Task: estimate the r2SCAN with HSE06 band edges result for the a-SiO₂/Ba₃Pb interface (remark: a learned potential made the glass; doubtful).
Answer: Φ_Bp 6.526 eV

Q: What does r2SCAN meta-GGA give for a film of Mo on GaN (101̄0)?
A: The interfacial energy γ is 2.04 J/m^2.

Q: What does r2SCAN with HSE06 band edges give for BaSi6 on GaN(10-10) (remark: this method failed its lab check)?
A: The Φ_Bn is 0.53 eV and the Φ_Bp is 2.63 eV.

Task: estimate the r2SCAN+rVV10 result for Ir (111) on YOF (0001) (remark: this method failed a lab check: a work of adhesion's change between two substrates).
Answer: work of separation (WoS) 0.55 J/m^2, work of adhesion (capped at twice the metal surface energy) 0.55 J/m^2 and wetting angle 144 deg

Q: What does r2SCAN+rVV10 give for tetragonal ZrO₂ (101) on a SnS₂ monolayer substrate (remark: an idealized interface; this method failed its lab check)?
A: The inverse interfacial capacitance density at fixed ionic positions is 5.1 m²/F and the clamped-ion EOT penalty is 1.8 angstrom.

Task: estimate the HSE06 with spin–orbit coupling result for In0.75Ga0.25P/GaAs0.4375P0.5625 on GaAs(001).
Answer: conduction band lineup (GaAs₀.₄₃₇₅P₀.₅₆₂₅ measured from In₀.₇₅Ga₀.₂₅P) 0.303 eV, valence band lineup (In₀.₇₅Ga₀.₂₅P measured from GaAs₀.₄₃₇₅P₀.₅₆₂₅) -0.207 eV, calculated band gap of In₀.₇₅Ga₀.₂₅P 1.615 eV and calculated band gap of GaAs₀.₄₃₇₅P₀.₅₆₂₅ 1.711 eV

Q: What does r2SCAN+rVV10 with HSE06 band edges give for CaTa₄O₁₁ (112̄0) grown on CaMg₂N₂ (0001)?
A: The valence band lineup (CaTa₄O₁₁ measured from CaMg₂N₂) is -1.97 eV and the conduction band lineup (CaTa₄O₁₁ measured from CaMg₂N₂) is -0.32 eV.

Task: estimate the r2SCAN+rVV10 result for PdF₄ (110) on an AlInN₂ (010) [wurtzite (10-10)] substrate.
Answer: work of interfacial separation 1.96 J/m^2, shortest film–substrate distance 1.52 angstrom and potential step due to the interface dipole 3.91 eV